Relaxed structures from a DFT study of the reaction SiH4* → SiH3* + H* on Si-terminated NbSi2(10-12) precovered with 6.5 Br per nm²

They can include metastable forms and reference structures, such as a clean host or a free molecule. Learned potentials proposed many of the starting structures, and made any amorphous part.

A slab (Br10Nb27Si60), relaxed in rev-vdW-DF2 with the first 45 atoms held:
97
Lattice="14.3393 0 0 -4.658 10.7008 0 0 0 22.5" pbc="T T F"
Si 10.837 1.617 6
Si 6.56 2.243 6.037
Si -0.275 5.184 6
Si 9.787 5.81 6.037
Si 2.952 8.751 6
Si -1.325 9.377 6.037
Si 13.782 0.504 6.487
Si 2.67 4.071 6.487
Si 5.897 7.638 6.487
Nb 8.364 0.541 6.881
Si 4.105 1.081 6.863
Nb 11.592 4.108 6.881
Si 7.332 4.648 6.863
Nb 0.479 7.674 6.881
Si 10.559 8.215 6.863
Nb 0.284 2.986 7.313
Nb 3.511 6.553 7.313
Nb 6.738 10.12 7.313
Nb 1.702 0.082 7.744
Nb 4.929 3.648 7.744
Nb 8.156 7.215 7.744
Si 9.119 3.031 7.763
Si -1.993 6.598 7.763
Si 1.234 10.165 7.763
Si 12.238 1.901 8.138
Si 1.126 5.468 8.138
Si 4.353 9.035 8.138
Si 6.803 2.023 8.588
Si 2.526 2.649 8.626
Si 10.03 5.59 8.588
Si 5.753 6.216 8.626
Si -1.082 9.157 8.588
Si 8.981 9.783 8.626
Si 9.748 0.911 9.076
Si -1.364 4.478 9.076
Si 1.863 8.045 9.076
Nb 4.331 0.947 9.47
Si 0.071 1.487 9.451
Nb 7.558 4.514 9.47
Si 3.298 5.054 9.451
Nb 10.785 8.081 9.47
Si 6.525 8.621 9.451
Nb 10.589 3.393 9.901
Nb -0.523 6.96 9.901
Nb 2.704 10.526 9.901
Nb 12.008 0.492 10.271
Si 5.077 3.423 10.326
Nb 0.898 4.079 10.34
Si 8.323 7.003 10.323
Nb 4.13 7.629 10.29
Si -2.802 10.583 10.35
Si 8.207 2.3 10.705
Si 11.389 5.874 10.686
Si 0.337 9.411 10.72
Si 1.756 6.683 11.118
Si 4.958 10.202 11.136
Si 12.847 3.07 11.199
Si 5.96 5.986 11.205
Si 9.17 9.567 11.239
Si 2.672 2.42 11.268
Si 8.934 4.895 11.742
Si 5.739 1.316 11.753
Si -2.142 8.454 11.773
Nb 0.237 1.381 12.035
Nb 3.568 4.994 11.963
Si -0.821 5.41 12.012
Nb 6.736 8.522 11.986
Si 2.607 8.99 12.106
Si 10.427 1.832 12.158
Nb 3.39 0.184 12.44
Nb 6.571 3.786 12.424
Nb 9.803 7.36 12.435
Nb 8.006 0.787 12.841
Nb 11.162 4.382 12.824
Si 12.208 0.202 12.868
Si 4.448 7.517 12.88
Nb 0.17 7.861 12.869
Si 1.267 4.903 12.975
Si 4.231 2.77 13.098
Si 7.431 6.342 13.129
Si -3.642 9.914 13.143
Si 8.85 3.117 13.499
Si -2.225 6.657 13.511
Si 1.055 10.191 13.491
Si 5.249 9.91 13.749
Si 12.482 2.377 13.826
Si 2.41 6.818 13.943
Br 0.678 2.968 14.359
Br 6.409 5.147 14.903
Br 9.772 8.667 14.936
Br 3.572 1.447 14.967
Br 9.897 4.196 15.3
Br -0.995 7.449 15.345
Br 6.923 0.295 15.352
Br 5.595 9.224 15.913
Br 12.342 1.622 16.011
Br 2.741 6.324 16.139
